Calculated properties

GGA-PBE predicts that CuFe₂S₆ (Pmn2₁) has an average volume per atom of 15 Å³ per atom.

r2SCAN+rVV10 predicts that PbYCl₅ (C2/c) has an average volume per atom of 24 Å³ per atom.